Simulation summary

Formula, Space group, System, Functional, Remark, Result
Sc5Al2P7, "C2/m, no. 12", under biaxial strain of -1% in the (010) plane, vdW-DF-cx, -, cell volume per atom 17.6 Å³ per atom
Sc4InN5, Immm, -, DFT (PBEsol), -, calculated band gap 0.53 eV
TiTaO4, P-4m2, at 12 GPa, DFT (PBEsol), -, (V − V0)/V0 -5.343 %
Zn2SSe, "R3m, no. 160", pressure: 1 GPa, DFT (PBE), -, cell volume per atom 21.4 Å³ per atom
NaYSi2O6, "P4/mmm, no. 123", pressure: 4 GPa, PET-OMat-S (machine-learned potential), -, cell volume per atom 9.1 Å³ per atom
Zr3Ti2N5, "C2/m, no. 12", under biaxial strain of -1.5% in the (100) plane, rev-vdW-DF2, -, N(E) within ~0.2 eV of EF 0.393 states/eV per atom
rock-salt niobium(IV) carbide, -, -, DFT (PBEsol), -, N(E) within ~0.2 eV of EF 0.360 states/eV per atom; Fermi velocity averaged over the Fermi surface 8.205 10⁵ m/s
PtNiTe2, "R3m, no. 160", under biaxial strain of +1.6% in the (0001) plane, AM05, -, N(E) within ~0.2 eV of EF 0.523 states/eV per atom; Fermi velocity averaged over the Fermi surface 6.706 10⁵ m/s
Sn5MgO6, P4mm, at 6 GPa, PBE+D3(BJ), -, cell volume per atom 15.2 Å³ per atom
CuBiF4, "R-3m, no. 166", pressure: 2.5 GPa, HSE03, -, calculated band gap 2.28 eV
BiSbSeTe2, R3m, +2.4% biaxial strain in the (0001) plane, PET-OMat-S+D3(BJ) (machine-learned potential), -, lowest zone-center optical phonon frequency (negative if imaginary) 43.28 cm-1
beta-trisilicon tetranitride, -, under uniaxial strain of -3% in the [1-100] direction, CHGNet 0.3.0 (machine-learned potential), -, lowest zone-center optical phonon frequency (negative if imaginary) 135.7 cm-1
C (carbon), "Fmmm, no. 69", "+2% [100] uniaxial strain, lateral dimensions fixed", rev-vdW-DF2, -, average nearest-neighbour interatomic distance 1.427 Å; distance from carbon to the closest atom in its first coordination shell 1.427 Å; longest C–neighbour distance in the first coordination sphere 1.443 Å
CaPbS2, "P4/mmm, no. 123", -, revPBE, -, cell volume per atom 26.1 Å³ per atom
GeSi9, "R3m, no. 160", -, PET-OMAD-S (machine-learned potential), without LO-TO splitting, highest-frequency Γ mode without LO–TO splitting 500 cm-1
CsNaF2, "R-3m, no. 166", -, GW (G0W0@PBE), -, calculated band gap 8.62 eV